Simulation summary

[r2SCAN+SOC] cubic InMo6As (Pm-3), Ga_In, on 1 of 4 sublattice sites: substitution energy = -1.46 eV